Calculated properties

compound & symmetry & method & result \\
\hline
Al6PSb5 & P3m1 & PET-MAD-S 1.6 (machine-learned potential) & elastic modulus C44 24.71 GPa; ν_VRH 0.274; empirically estimated Vickers hardness 4.447 GPa; longitudinal wave velocity of the polycrystalline aggregate 4.883 km/s; transverse sound velocity v_t of the polycrystalline aggregate 2.724 km/s; elastic Debye temperature θ_D 297.5 K \\
In2AgNiPd & P3m1 & MACE-MPA-0 (machine-learned potential) & elastic modulus C44 30.50 GPa; ν_VRH 0.331; longitudinal wave velocity of the polycrystalline aggregate 3.828 km/s; transverse sound velocity v_t of the polycrystalline aggregate 1.922 km/s; elastic Debye temperature θ_D 241.5 K \\
Ni5SiP & P4/mmm & PET-OMat-S (machine-learned potential) & elastic modulus C44 116.0 GPa; ν_VRH 0.306; longitudinal wave velocity of the polycrystalline aggregate 6.610 km/s; transverse sound velocity v_t of the polycrystalline aggregate 3.493 km/s; elastic Debye temperature θ_D 520.0 K \\
Sn2TiC3 & P6_3mc & PET-MAD-S 1.6+D3(BJ) (machine-learned potential) & elastic modulus C44 56.26 GPa; ν_VRH 0.294; longitudinal wave velocity of the polycrystalline aggregate 6.382 km/s; transverse sound velocity v_t of the polycrystalline aggregate 3.449 km/s; elastic Debye temperature θ_D 465.5 K \\
PdLiKF6 & P312 & SevenNet-0 (machine-learned potential) & elastic modulus C44 14.08 GPa; ν_VRH 0.308; longitudinal wave velocity of the polycrystalline aggregate 3.695 km/s; transverse sound velocity v_t of the polycrystalline aggregate 1.946 km/s; elastic Debye temperature θ_D 258.5 K \\
Ge2Sn3S4Se6 & P3m1 & rVV10 & elastic modulus C44 7.16 GPa; ν_VRH 0.319 \\
RhZrMg & P4/nmm & PET-OMat-S (machine-learned potential) & elastic modulus C44 65.25 GPa; ν_VRH 0.247; longitudinal wave velocity of the polycrystalline aggregate 4.781 km/s; transverse sound velocity v_t of the polycrystalline aggregate 2.772 km/s; elastic Debye temperature θ_D 346.9 K \\
Zn6Ti2Sc & P6/mmm & PET-OMat-S (machine-learned potential) & elastic modulus C44 44.32 GPa; ν_VRH 0.254; longitudinal wave velocity of the polycrystalline aggregate 5.150 km/s; transverse sound velocity v_t of the polycrystalline aggregate 2.956 km/s; elastic Debye temperature θ_D 387.6 K \\
RuBaAs & P4/nmm & MACE-MPA-0 (machine-learned potential) & elastic modulus C44 0.72 GPa; ν_VRH 0.309 \\
TiZrSi & I4/mmm & MACE-MPA-0 (machine-learned potential) & elastic modulus C44 84.32 GPa; ν_VRH 0.256 \\
ScLaSe2 & R3m & PET-MAD-S 1.6 (machine-learned potential) & elastic modulus C44 54.34 GPa; ν_VRH 0.275; longitudinal wave velocity of the polycrystalline aggregate 4.729 km/s; transverse sound velocity v_t of the polycrystalline aggregate 2.635 km/s; elastic Debye temperature θ_D 300.7 K \\
Be2SSe & I-42d & PET-OMAD-S+D3(BJ) (machine-learned potential) & elastic modulus C44 75.53 GPa; ν_VRH 0.228; longitudinal wave velocity of the polycrystalline aggregate 6.843 km/s; transverse sound velocity v_t of the polycrystalline aggregate 4.064 km/s; elastic Debye temperature θ_D 543.2 K \\